{"formula": "2D NbOCl2 (monolayer, NbOI2 prototype)", "case": "at +4% strain along the metal-oxygen chain axis with the other axis held, uniform polarization reversal at fixed lattice", "xc": "HSE06 on r²SCAN+rVV10 geometries", "remark": "not checked against measurements; not at this method's own saddle", "switching barrier [meV per 8-atom cell]": 248.93}
{"formula": "L12 Al3Lu", "sg": "Pm-3m", "case": "r2SCAN structure", "xc": "DFT (r2SCAN)", "average Fermi velocity [×10⁵ m/s]": 10.4}
{"formula": "SiCl adlayer on the Mo(110) surface", "case": "surface cell area 1.12 nm²", "xc": "optB88-vdW//rev-vdW-DF2", "remark": "the surface itself rearranges; at best metastable in rev-vdW-DF2; a forced packing, past saturation", "average formation energy per adsorbate at a coverage of 14.3 nm⁻², relative to gas-phase SiH4, HCl and H2 [eV]": -0.67}
{"formula": "amorphous-phase Ga2O3", "case": "O atom (bonded to 3 Ga; 2.98 Å from the defect) at an O vacancy (charge 0; the missing O was bonded to 3 Ga; nearest metals Ga at 1.6 Å, Ga at 1.6 Å, Ga at 3.0 Å, Ga at 3.1 Å and Ga at 3.8 Å)", "xc": "HSE06 on r²SCAN geometries", "remark": "such values missed their lab check; a learned potential made the glass", "electric quadrupole coupling constant C_Q of the O-17 nucleus [MHz]": 6.61}
{"formula": "a-InGaZnO4 at a low density of 5.53 g/cm³", "case": "O atom (bonded to 2 In and 1 Zn; 3.63 Å from the defect) at an O vacancy (charge +2; the missing O was bonded to 2 Ga and 3 Zn; nearest metals Zn at 2.1 Å, Ga at 2.2 Å, Zn at 2.4 Å, Zn at 2.4 Å and Ga at 2.8 Å)", "xc": "HSE06 on r²SCAN geometries", "remark": "such values missed their lab check; a learned potential made the glass; includes a lasting rearrangement of the glass", "electric quadrupole coupling constant C_Q of the O-17 nucleus [MHz]": 5.13}
{"formula": "a-InZnO (In:Zn = 1:5)", "case": "O atom (neighbours Zn at 1.94 Å (which has 4 O), Zn at 1.95 Å (4 O), Zn at 1.97 Å (3 O), Zn at 2.01 Å (3 O); 2.65 Å from the defect) at an O vacancy (charge 0; the missing O was bonded to 4 Zn; nearest metals Zn at 1.5 Å, Zn at 1.8 Å, Zn at 2.0 Å, Zn at 2.4 Å and Zn at 3.2 Å)", "xc": "LAK on r²SCAN geometries", "remark": "such values missed their lab check; a learned potential made the glass", "electric quadrupole coupling constant C_Q of the O-17 nucleus [MHz]": 2.06, "electric field gradient asymmetry parameter": 0.77}
{"formula": "CH2NH2* → CH2* + NH2* on HfSi(210) (Si-term., b < c < a)", "xc": "optB88-vdW//rev-vdW-DF2", "remark": "not checked against measurements", "surface reaction energy ΔE, each adsorbate in its own cell [eV]": -0.79}
{"formula": "amorphous In-Ga-Zn oxide (In:Ga:Zn = 5:1:3)", "case": "O atom (bonded to 3 In and 1 Zn; 2.66 Å from the defect) at an O vacancy (charge +2; the missing O was bonded to 2 In and 2 Zn; nearest metals In at 2.4 Å, Zn at 2.5 Å, Zn at 2.5 Å, In at 2.7 Å and Zn at 3.0 Å)", "xc": "LAK on r²SCAN geometries", "remark": "such values missed their lab check; a learned potential made the glass", "electric quadrupole coupling constant C_Q of the O-17 nucleus [MHz]": -2.45}
{"formula": "gas-phase reaction SiH3(OEt) → SiH2 + EtOH", "xc": "transition-state theory on CCSD(T)//PBE0-D3(BJ)", "remark": "not checked against measurements", "log10 of the first-order rate coefficient at the high-pressure limit, in s⁻¹, at 200 °C": -22.0, "log10 of the first-order rate coefficient at the high-pressure limit, in s⁻¹, at 300 °C": -15.8, "log10 of the first-order rate coefficient at the high-pressure limit, in s⁻¹, at 400 °C": -11.4}
{"formula": "gas-phase dissociative ionization e⁻ + BMe2(OiPr) → BMe(OiPr)⁺ + CH3 + 2 e⁻", "xc": "r²SCAN-D4//ωB97X-D3(BJ)", "remark": "not checked against measurements", "0 K thermochemical limit for the reaction [eV]": 9.57}
{"formula": "the reaction SiHCH3* → CH3* + SiH* on Si-terminated TiSi(210) (axes b < c < a)", "xc": "harmonic transition-state theory on optB88-vdW//rev-vdW-DF2", "remark": "the same calculation in rev-vdW-DF2 missed its lab check on barriers", "lg(k_fwd/s⁻¹) at 200 °C": 0.3, "lg(k_fwd/s⁻¹) at 300 °C": 2.5, "lg(k_fwd/s⁻¹) at 400 °C": 4.0, "log10 of the reverse rate coefficient in s⁻¹ per surface site at 300 °C, for unit coverages of the reacting species": 9.1}
{"formula": "a-Si3N4 with 4.3 NH2/nm² and 4.3 NH/nm²", "case": "reaction N-H* + MoO2Cl2 → N-MoO2Cl* + HCl at a full inhibitor layer of acetic acid (bound by AcOH + NH2* → C2H3O2* + NH3; 4.3 per nm²), less one molecule per cell,, surface cell area 1.16 nm², p = 10 Pa", "xc": "transition-state theory on r²SCAN+rVV10", "remark": "not checked against measurements; its edge-sharing tetrahedra may be unusually reactive; one patch of a glass that a learned potential made; the slab has a lower form; with estimated vibrations", "log10(k_des/s⁻¹) of the gaseous product at 400 °C": 12.4, "base-10 logarithm of the reactive sticking coefficient, 400 °C": -3.4}